DFT results

DyRh4B4 (P42/nmc)
functional: DFT (r2SCAN)
interband contribution to ε2 at 3 eV: 16
interband contribution to ε2 at 5 eV: 8.8

K4Mg3H10 (I4/mmm, no. 139)
functional: DFT (r2SCAN)
elastic stiffness C11: 62.4 GPa
elastic stiffness C12: 16.9 GPa
elastic stiffness C13: 15.0 GPa
elastic stiffness C33: 55.5 GPa
elastic stiffness C44: 23.0 GPa
elastic stiffness C66: 36.9 GPa

ThCr2Si2-type LaCo2P2 (I4/mmm)
functional: r2SCAN + spin-orbit coupling
magnetic anisotropy energy density: -0.80 MJ/m³
E_MCA: -0.20 meV per magnetic atom

cubic AlF3
functional: DFT (r2SCAN)
DOS effective mass md* of the conduction band: 0.57 m_e
NC (300 K): 1.1e+19 cm⁻³
energy offset of the second conduction band from the first: 4.35 eV
hole mass: 2.9 m_e
hole density-of-states effective mass: 14 m_e
effective DOS Nv (T = 300 K): 1.3e+21 cm⁻³

Ru3Ir (P6_3/mmc, no. 194)
functional: DFT (r2SCAN)
ε′(633 nm): 9.2
imaginary part of the dielectric function at 633 nm: 47

La2MnPd4Ge3 (P-4m2, no. 115)
functional: DFT (r2SCAN)
intraband plasma frequency: 2.83 eV
rms Fermi velocity ⟨v_F²⟩^(1/2): 3.85 ×10⁵ m/s
resistivity–mean free path product (ρλ): 25.4 ×10⁻¹⁶ Ω m²
plasma frequency along the direction where it is lowest: 1.67 eV
largest principal value of ωp: 3.25 eV
ρλ product along the best axis: 19.6 ×10⁻¹⁶ Ω m²

SrNiAl9 (P6_3/mmc, no. 194)
functional: DFT (r2SCAN)
intraband plasma frequency: 4.46 eV
rms Fermi velocity ⟨v_F²⟩^(1/2): 7.16 ×10⁵ m/s
resistivity–mean free path product (ρλ): 18.5 ×10⁻¹⁶ Ω m²
plasma frequency along the direction where it is lowest: 4.35 eV
largest principal value of ωp: 4.66 eV
ρλ product along the best axis: 17.7 ×10⁻¹⁶ Ω m²

La4YS4 (I4/m)
functional: r2SCAN+rVV10
intraband plasma frequency: 3.63 eV
rms Fermi velocity ⟨v_F²⟩^(1/2): 4.44 ×10⁵ m/s
resistivity–mean free path product (ρλ): 17.3 ×10⁻¹⁶ Ω m²
plasma frequency along the direction where it is lowest: 3.29 eV
largest principal value of ωp: 4.24 eV
ρλ product along the best axis: 12.2 ×10⁻¹⁶ Ω m²

Y2NiSi2 (C2/m, no. 12)
functional: hybrid DFT (HSE06)
calculated band-gap energy: 0.00 eV

MgZrRhCu (F-43m, no. 216)
functional: DFT (r2SCAN)
CIELAB lightness: 70
a* coordinate in CIELAB color space: 0.00
b* (CIELAB color): -10
CIE 1976 a,b chroma: 11

IrWO6 (P2_1/c, no. 14)
functional: DFT (r2SCAN)
mean atoms-in-molecules (AIM) charge on Ir: 2.48 e
mean atoms-in-molecules (AIM) charge on W: 3.16 e
mean atoms-in-molecules (AIM) charge on O: -0.94 e

CsYCoBr6 (C2, no. 5)
functional: r2SCAN+U+rVV10
b-axis electron effective mass: 22 m_e
effective electron mass at 2° to the a direction: 29 m_e